Relaxed structures from a DFT study of an O vacancy near the interface of orthorhombic HfO2(100) on amorphous SiO2

They can include metastable forms and reference structures, such as a clean host or a free molecule. Learned potentials proposed many of the starting structures, and made any amorphous part.

A periodic cell (Hf100O347Si74), relaxed in HSE06:
521
Lattice="11.312 11.2991 0 -11.2096 11.2991 0 0 0 25.829" pbc="T T T"
O -1.601 7.959 0.01
O -0.111 10.217 0.035
O -1.561 19.264 0.018
O -0.029 21.507 0.044
O 2.976 5.867 0.117
O -4.522 12.375 0.137
O 6.758 12.367 0.143
O -6.316 7.639 0.22
O 4.982 7.554 0.234
O 2.927 17.305 0.155
O 0.372 6.761 0.324
O -4.015 8.848 0.262
O 7.249 8.84 0.266
O -1.971 13.246 0.302
O 9.323 13.2 0.291
O 0.396 18.059 0.322
O -8.791 10.928 0.375
O 2.434 10.887 0.382
O 4.926 15.449 0.417
Hf -2.188 4.116 0.95
Hf -8.802 13.144 0.944
Hf 1.092 4.945 0.967
Hf 2.444 13.12 0.954
Hf -2.144 15.42 0.959
Hf 1.143 16.255 0.96
Hf -7.708 9.291 1.081
Hf 3.552 9.252 1.081
Hf -0.011 8.571 1.192
Hf 0.045 19.861 1.198
Hf 4.662 5.738 1.306
Hf -4.463 10.695 1.255
Hf 6.805 10.675 1.253
Hf -5.344 14.142 1.331
Hf 4.669 17.17 1.289
Hf -3.066 7.378 1.397
Hf -0.804 11.916 1.429
Hf 10.477 11.904 1.429
Hf 5.931 14.093 1.352
Hf -3.015 18.68 1.407
O -2.512 10.719 1.746
O -0.398 3.698 1.844
O 8.755 10.707 1.751
O -6.977 12.946 1.783
O 4.27 12.914 1.786
O -4.705 6.191 1.876
O 1.844 8.42 1.896
O -0.355 15.012 1.852
O -4.648 17.488 1.893
O 1.91 19.734 1.894
O 0.94 1.096 2.445
O 1.999 3.401 2.439
O -5.957 10.055 2.389
O 5.322 10.073 2.408
O 0.975 12.396 2.443
O -3.572 14.631 2.415
O 7.719 14.629 2.418
O 2.056 14.687 2.434
O -2.406 5.593 2.572
O 3.204 5.587 2.645
O -7.108 7.874 2.641
O -1.378 7.907 2.552
O -2.351 16.887 2.579
O 3.249 16.863 2.648
O -1.327 19.204 2.56
O 4.128 7.945 2.686
O -0.275 10.198 2.667
O -4.751 12.303 2.732
O 6.514 12.326 2.716
O -0.217 21.49 2.671
O 0.715 6.115 2.946
O 0.768 17.429 2.942
O -3.783 8.643 2.982
O 7.477 8.643 2.986
O -8.244 10.699 3.013
O 3.01 10.712 3.023
O 5.34 15.311 3.024
O -5.947 15.37 2.971
O -1.496 1.622 3.106
O -1.454 12.934 3.103
Hf 0.25 2.837 3.609
Hf -4.229 5.1 3.639
Hf 2.415 7.308 3.613
Hf -6.617 11.819 3.594
Hf 4.644 11.816 3.595
Hf 0.305 14.14 3.608
Hf -4.176 16.412 3.648
Hf 2.468 18.597 3.608
Hf -2.026 9.661 3.706
Hf 9.235 9.663 3.707
Hf 3.402 4.073 4.007
Hf -0.996 6.28 4.011
Hf -5.627 8.561 3.955
Hf 5.629 8.571 3.966
Hf -9.999 10.838 3.97
Hf 1.257 10.84 3.973
Hf -3.301 13.108 4.01
Hf 7.969 13.11 4.012
Hf 3.469 15.358 4.009
Hf -0.943 17.581 4.017
O -0.963 4.226 4.518
O -5.456 6.505 4.477
O 5.805 6.513 4.484
O 1.248 8.76 4.502
O -3.187 11.061 4.531
O 8.068 11.062 4.527
O -7.713 13.281 4.457
O 3.541 13.272 4.464
O -0.906 15.528 4.522
O 1.305 20.055 4.5
O 0.513 1.286 5.012
O -1.73 8.079 5.044
O -6.212 10.323 5.007
O 5.042 10.327 5.021
O 0.559 12.588 5.012
O -3.945 14.86 5.04
O 7.324 14.86 5.047
O -1.677 19.378 5.047
O 2.738 5.809 5.108
O 2.793 17.105 5.106
O 1.667 3.541 5.209
O -2.827 5.81 5.198
O -7.333 8.055 5.237
O -0.59 10.342 5.246
O 1.72 14.838 5.21
O -2.774 17.11 5.201
O -0.535 21.641 5.245
O 3.93 8.053 5.261
O -5.053 12.598 5.309
O 6.211 12.6 5.306
O 0.172 6.518 5.721
O -4.339 8.797 5.674
O 6.927 8.805 5.684
O -8.798 11.054 5.706
O 2.45 11.051 5.717
O -2.086 13.327 5.748
O 9.181 13.327 5.749
O -6.551 15.556 5.699
O 4.706 15.554 5.713
O 0.228 17.817 5.721
Hf -2.197 4.074 6.278
Hf 4.554 6.325 6.267
Hf 0.07 8.604 6.253
Hf -4.437 10.855 6.263
Hf 6.823 10.858 6.268
Hf -8.915 13.096 6.258
Hf 2.344 13.093 6.261
Hf -2.143 15.371 6.278
Hf 4.604 17.624 6.261
Hf 0.124 19.902 6.252
Hf 1.352 5.118 6.647
Hf -3.179 7.402 6.58
Hf -7.626 9.643 6.596
Hf 3.633 9.645 6.605
Hf -0.895 11.931 6.596
Hf 10.37 11.93 6.596
Hf -5.382 14.173 6.647
Hf 5.881 14.171 6.649
Hf 1.407 16.414 6.646
Hf -3.127 18.704 6.584
O -4.866 6.21 7.105
O 1.907 8.528 7.131
O -4.813 17.513 7.107
O 1.963 19.828 7.127
O -0.368 3.965 7.161
O -2.626 10.794 7.165
O 8.638 10.795 7.164
O -7.102 13.044 7.179
O 4.16 13.04 7.182
O -0.317 15.264 7.162
O 0.827 1.139 7.574
O -1.402 7.934 7.626
O -5.871 10.207 7.631
O 5.391 10.207 7.64
O 0.874 12.439 7.577
O -1.348 19.234 7.627
O 3.139 5.645 7.674
O -3.607 14.73 7.696
O 7.655 14.729 7.699
O 3.192 16.944 7.673
O -2.519 5.668 7.814
O -7 7.947 7.835
O 4.258 7.949 7.846
O -0.269 10.178 7.798
O -2.465 16.967 7.814
O -0.215 21.476 7.795
O 1.981 3.382 7.906
O -4.717 12.459 7.944
O 6.546 12.458 7.945
O 2.032 14.68 7.91
O 0.764 6.242 8.336
O -3.763 8.532 8.321
O 7.5 8.533 8.326
O 0.817 17.541 8.335
O -1.523 1.743 8.412
O -8.193 10.782 8.356
O 3.066 10.784 8.364
O -1.474 13.044 8.411
O -5.975 15.248 8.407
O 5.287 15.244 8.413
Hf 0.181 2.873 8.921
Hf -4.343 5.198 8.887
Hf 2.494 7.402 8.858
Hf -2.071 9.701 8.857
Hf 9.192 9.701 8.856
Hf -6.49 11.938 8.93
Hf 4.772 11.939 8.935
Hf 0.232 14.17 8.923
Hf -4.289 16.498 8.887
Hf 2.548 18.7 8.855
Hf -10.041 10.782 9.128
Hf 1.216 10.783 9.13
Hf -1.094 6.396 9.164
Hf -1.04 17.695 9.164
Hf 3.412 4.022 9.328
Hf -5.582 8.671 9.271
Hf 5.679 8.672 9.275
Hf -3.312 13.215 9.325
Hf 7.95 13.217 9.327
Hf 3.464 15.32 9.331
O 1.207 8.734 9.643
O 1.259 20.031 9.64
O -5.586 6.578 9.672
O 5.678 6.578 9.673
O -0.987 4.331 9.81
O -0.931 15.63 9.813
O -3.021 11.217 9.941
O 8.243 11.218 9.944
O -7.692 13.252 9.968
O 3.568 13.253 9.973
O 0.632 1.22 10.08
O 0.681 12.519 10.085
O 2.722 5.814 10.233
O -1.7 8.137 10.213
O -6.118 10.434 10.223
O 5.139 10.434 10.23
O 2.772 17.113 10.234
O -1.647 19.436 10.212
O -0.596 10.341 10.332
O -0.543 21.64 10.329
O -2.883 5.952 10.371
O -3.935 15 10.38
O 7.324 15.001 10.383
O -2.83 17.25 10.369
O -7.391 8.169 10.508
O 3.87 8.167 10.512
O 1.597 3.53 10.594
O -5.052 12.751 10.59
O 6.21 12.751 10.591
O 1.649 14.829 10.601
O -4.289 8.921 10.941
O 6.972 8.922 10.945
O 0.001 6.543 10.995
O -6.574 15.59 11.029
O 4.685 15.592 11.033
O 0.053 17.841 10.997
O -2.155 2.202 11.13
O -9.006 10.814 11.092
O 2.253 10.815 11.096
O -2.103 13.499 11.129
Hf 4.445 6.38 11.415
Hf 0.123 8.635 11.414
Hf 4.493 17.682 11.415
Hf 0.175 19.934 11.412
Hf -2.255 4.26 11.468
Hf -9.047 12.848 11.483
Hf 2.213 12.848 11.488
Hf -2.202 15.557 11.467
Hf -4.553 10.926 11.637
Hf 6.706 10.927 11.641
Hf 9.992 11.708 11.647
Hf -1.267 11.708 11.651
Hf 1.23 5.253 11.825
Hf -3.059 7.535 11.817
Hf 1.279 16.551 11.831
Hf -3.006 18.833 11.815
O -4.901 6.339 12.134
Hf -5.319 14.338 12.076
Hf 5.939 14.34 12.079
O -4.847 17.633 12.135
O 1.815 8.21 12.272
Hf -7.925 9.471 12.28
Hf 3.339 9.47 12.275
O 1.866 19.511 12.274
O -0.447 3.979 12.487
O -0.398 15.275 12.497
O 0.28 1.478 12.581
O -2.827 11.046 12.561
O 8.434 11.048 12.563
O 0.332 12.776 12.587
O 3.008 5.785 12.801
O 3.056 17.088 12.803
O -1.394 8.158 12.859
O -0.302 10.286 12.904
O -7.747 12.293 12.925
O 3.512 12.298 12.93
O -1.341 19.457 12.857
O -0.251 21.586 12.899
O -2.502 5.785 12.956
O -6.095 10.352 13.042
O 5.165 10.354 13.045
O -2.448 17.084 12.95
O -6.657 7.715 13.136
O 4.607 7.712 13.136
O -5.133 12.558 13.091
O 6.126 12.56 13.093
O 1.894 3.266 13.229
O 1.941 14.567 13.242
O -3.754 15.087 13.188
O 7.503 15.089 13.191
Si 0.282 2.865 13.384
Si 0.33 14.161 13.395
Si -5.177 7.202 13.545
Si 6.087 7.199 13.546
O -3.988 8.241 13.522
O 7.275 8.237 13.523
O -6.677 14.701 13.551
O 4.582 14.705 13.556
O 0.805 5.827 13.748
Si -6.43 11.806 13.742
Si 4.829 11.807 13.745
O 0.854 17.13 13.752
Si -0.943 9.254 13.992
Si -0.895 20.556 13.987
Si -3.464 5.136 14.113
O 2.726 9.838 14.148
Si -3.407 16.434 14.108
O -8.537 9.842 14.154
Si 2.283 6.099 14.289
Si 2.332 17.405 14.293
Si 3.16 3.49 14.35
Si 3.211 14.795 14.357
O -4.799 5.984 14.588
O -4.742 17.279 14.588
O -0.261 2.676 14.842
O 0.328 8.698 14.801
O 0.374 20.006 14.803
O -0.219 13.959 14.851
O 2.889 4.863 15.144
Si 1.901 8.897 15.146
O -2.066 9.592 15.106
O 9.187 9.595 15.096
O 2.942 16.171 15.148
O 2.555 7.412 15.159
O 2.599 18.718 15.166
Si 1.946 20.205 15.153
O -6.457 11.965 15.369
O 4.805 11.969 15.372
O -8.368 13.626 15.435
O 2.899 13.636 15.448
O -2.516 16.271 15.44
O -2.582 4.972 15.451
O -10.827 11.593 15.955
O 0.435 11.585 15.972
Si -0.23 1.762 16.171
Si -0.19 13.048 16.183
Si -7.127 13.113 16.329
Si 4.141 13.117 16.336
O -1.772 7.339 16.414
O -1.715 18.644 16.405
O -6.189 14.444 16.488
O 5.084 14.444 16.502
Si -2.056 8.928 16.598
O -1.74 12.844 16.59
O 9.531 12.864 16.574
Si -2.014 20.231 16.588
Si -1.878 5.757 16.691
O 1.83 9.5 16.666
Si -1.818 17.06 16.68
O 1.867 20.811 16.673
O -0.482 5.007 17.026
O -0.427 16.307 17.029
Si 0.599 10.438 17.128
Si 0.632 21.753 17.121
O 0.555 2.628 17.285
O 0.591 13.917 17.298
O -3.754 14.373 17.258
O 7.518 14.368 17.28
O -3.479 9.141 17.398
O 7.773 9.14 17.387
O -0.809 9.638 17.371
O -0.776 20.955 17.364
Si -5.21 14.884 17.694
Si 6.061 14.879 17.712
O -7.547 12.684 17.84
O 3.72 12.684 17.845
Si -2.566 13.468 17.825
Si 8.715 13.464 17.826
Si -0.212 3.804 18.09
O -2.659 5.558 18.074
Si -0.173 15.102 18.094
O -5.151 16.459 18.089
O 6.118 16.452 18.113
O -2.613 16.862 18.054
O 0.952 11.244 18.488
O -10.359 11.283 18.477
O -1.562 3.091 18.669
O 8.09 12.246 18.663
O -3.218 12.273 18.678
O -1.532 14.399 18.663
Si -4.197 8.899 18.859
Si 7.068 8.902 18.854
Si -3.907 17.099 18.946
Si -3.952 5.798 18.971
O -5.685 14.066 19
O 5.587 14.053 19.014
O -5.811 9.042 19.146
O 7.284 7.366 19.247
O 5.459 9.06 19.153
O 0.668 4.314 19.315
O -3.968 7.367 19.261
Si 4.288 13.146 19.31
Si -6.977 13.152 19.303
O 0.705 15.602 19.325
O 1.259 6.886 19.668
O 1.324 18.167 19.664
O -3.483 9.93 19.879
O 7.803 9.916 19.875
Si 0.341 10.914 19.945
Si -2.784 11.377 19.943
Si 0.391 22.21 19.943
O -1.208 11.243 19.96
Si 8.481 11.372 19.957
O 0.592 20.629 20.036
O 0.54 9.341 20.114
O 10.057 11.251 20.061
O -6.506 11.849 20.106
O 4.753 11.843 20.115
Si 1.168 5.419 20.345
O -3.82 5.055 20.391
O -8.186 8.699 20.382
O 3.087 8.695 20.376
O -7.932 13.958 20.353
O 3.331 13.954 20.357
O -3.769 16.344 20.358
Si 1.202 16.708 20.355
Si 1.593 19.501 20.541
Si 1.556 8.204 20.564
Si -6.58 8.771 20.57
Si 4.691 8.777 20.575
O 2.65 5.1 20.866
O 2.668 16.376 20.909
O -10.185 11.713 21.116
O 1.015 11.759 21.125
O -6.13 15.626 21.209
O 5.117 15.642 21.197
O -6.073 7.428 21.322
O 5.213 7.434 21.315
O -3.181 12.158 21.274
O 8.009 12.171 21.251
Si 3.558 3.898 21.395
Si 3.606 15.186 21.409
O 0.226 16.803 21.647
O 0.212 5.485 21.654
O -6.2 9.91 21.661
O 5.052 9.911 21.678
Si -6.514 11.479 21.684
Si 4.724 11.478 21.694
Si -4.62 15.903 21.65
Si 6.62 15.91 21.671
O 1.121 7.89 22.095
O 1.11 19.22 22.065
O -3.957 14.553 22.209
O 7.269 14.556 22.236
O 3.295 11.733 22.34
O -7.926 11.741 22.364
Si -3.951 12.963 22.4
Si 7.274 12.963 22.409
Si -9.502 11.935 22.544
Si 1.726 11.958 22.544
O -5.443 12.364 22.504
O 5.779 12.369 22.53
O -4.771 5.764 22.808
Si 0.49 6.578 22.824
O -4.679 17.061 22.783
Si 0.498 17.906 22.808
Si -5.801 7.016 22.866
Si 5.492 7.006 22.853
O 3.327 3.675 22.989
O 3.408 14.946 23.005
O 1.388 2.102 23.147
O 1.425 13.427 23.148
O 4.116 6.643 23.6
O 4.135 17.988 23.627
O -0.871 6.741 23.669
O -5.09 8.211 23.723
O 6.182 8.195 23.731
O -10.003 10.856 23.653
O 1.23 10.874 23.652
O -0.857 18.05 23.667
O -3.124 12.728 23.774
O 8.128 12.702 23.763
O 1.664 17.511 23.836
O 1.644 6.158 23.856
Si 2.495 2.845 24.109
Si 2.551 14.133 24.119
Si 2.88 6.87 24.645
Si 2.873 18.248 24.641
O 3.346 13.019 24.951
O -7.854 13.087 24.954
O 2.709 19.771 25.148
O 2.699 8.384 25.175
Si 5.871 8.619 25.242
Si -5.387 8.672 25.224
Si -10.103 11.051 25.237
Si 1.134 11.058 25.237
Si -1.096 6.421 25.256
Si -3.34 13.235 25.262
Si 7.953 13.212 25.257
Si -1.064 17.723 25.255
O 1.826 3.545 25.469
O -0.62 4.782 25.518
O 1.922 14.861 25.485
O -0.58 16.08 25.514
O 5.185 10.039 25.628
O -6.061 10.093 25.61
O -3.876 14.727 25.62
O 7.464 14.709 25.617
O 0.592 1.215 25.75
O -2.653 5.883 25.799
O 0.623 12.522 25.757
O -2.615 17.181 25.805
